| crystal | theory | shortest bond from adsorbate Al to surface Ir [Å] | shortest bond from adsorbate Al to surface Al [Å] | shortest bond from adsorbate Cl to surface Ir [Å] | shortest bond from adsorbate I to surface Ir [Å] | shortest bond from adsorbate I to surface Al [Å] | longest Al-Cl bond length within the adsorbate [Å] |
|---|---|---|---|---|---|---|---|
| AlCl2I adsorbed on the Al/Ir termination of IrAl(110) | rev-vdW-DF2 | 2.40 | 3.05 | 2.57 | 2.77 | 3.08 | 2.29 |